Calculations on the strontium iron oxide Sr3Fe2O5 (space group Immm, #71) with r²SCAN+U yield a thermal-conductivity-weighted median phonon mean free path Λ50 at 600 K (Boltzmann transport, r2SCAN with Hubbard U) of 9.3 nm and a 4-phonon to total scattering rate ratio τ_4ph⁻¹/τ_tot⁻¹ for heat-carrying modes (phonon BTE, r2SCAN+U, 600 K) of 12.6 %.